Calculated properties

Q: What does DD-r²SCAN give for C on O's site next to P on Si's site in alpha-quartz SiO2 [P3221] (net spin 0 μB at charge +3 and 1 μB at charge +2) (remark: one charge is never the lowest (negative U); the pair isn't bound at some charges; an unsure charge correction; such values missed their lab check)?
A: The Franck–Condon relaxation energy in charge state +3 after a vertical transition from charge state +2 is 2.14 eV and the Franck–Condon relaxation energy in charge state +2 after a vertical transition from charge state +3 is 2.94 eV.

Task: estimate the HSE result for an As dangling bond (backed by one Al, one Ga and one In) with added SH near the interface of Al2O3 on As-terminated In0.5Ga0.5As(001) (0.8 Å into the In0.5Ga0.5As from interface 2, the lower As-terminated (001) face of In0.5Ga0.5As against Al2O3) (remark: one site in one model; the site was built around H, so may be tight; a lower structure may be missing; the passivant also bonds to other atoms; includes a wider rearrangement of the stack; a nearby site is lower; a lower state of another sort isn't counted; not checked against measurements).
Answer: binding energy of SH (positive for bound) referenced to the free SH radical, EF at the conduction-band minimum of In0.5Ga0.5As 1.73 eV